Computed values

Formula & Space group & Case & Theory & Result \\
\hline
W3TaTi22Sc7N33 & Cm, No. 8 & (310) surface & r2SCAN & surface energy per unit area 2.20 J/m2 \\
ZnLiAsO4 & I-4, No. 82 & - & r2SCAN & formation energy per atom -1.73 eV atom⁻¹ \\
Cu5CsO3 & P-3m1, No. 164 & - & r2SCAN+U+rVV10 & formation energy per atom -0.73 eV atom⁻¹ \\
Mo3Ge2N2 & P-6m2, No. 187 & - & r2SCAN & K_0 235 GPa \\
Al14Mg3O24 & Cm, No. 8 & - & HSE06 & calculated min. direct gap 6.59 eV \\
Ta15Ba2O32 & R-3, No. 148 & - & r2SCAN & surface energy of the most stable facet and termination 0.73 J/m2; work function of the most stable termination of the lowest-energy surface 4.75 eV \\
ZnLa2BaSe5 & I4/mcm, No. 140 & - & r2SCAN+rVV10 & calculated min. direct gap 1.29 eV \\
Rb2GdScO4 & P-31m & gap: HSE06, wavelength: 589, thickness: 500 & r2SCAN+rVV10 with independent particles and HSE06's gap, at 589 nm & sub-direct-gap refractive index n(589 nm) 1.92; refractive-index anisotropy Δn at 589 nm (when below the direct energy gap) 0.075 \\
GaAg2LiF6 & P2_1/c, No. 14 & - & G0W0 with the Bethe-Salpeter equation (from r2SCAN) & calculated optical bandgap at the G0W0/BSE level 4.55 eV; G0W0-BSE energy of the first direct exciton 4.55 eV; calculated binding energy of the exciton associated with the optical gap 1.16 eV \\
SnCu16Sr7O24 & Pmm2, No. 25 & - & r2SCAN+U & mean atomic volume 13.4 Å^3/atom \\
CaGeB2O6 & C2/c, No. 15 & - & HSE06 & calculated min. direct gap 5.98 eV \\
Zr3Ge & P4_2/n, No. 86 & - & r2SCAN, harmonic & lowest Γ-point optical phonon frequency (r2SCAN, negative if imaginary) 62 cm-1; maximum Γ-point phonon frequency ω_max (r²SCAN, no non-analytic term correction) 244 cm-1; r2SCAN frequency of the softest cell-doubling mode (imaginary shown as negative) 40 cm-1; largest-magnitude imaginary frequency in the r2SCAN phonon spectrum (shown as negative, 0 if none) 0 cm-1; maximum phonon wavenumber at the r2SCAN level 244 cm-1; average phonon frequency ⟨ω⟩ calculated with r2SCAN 154 cm-1 \\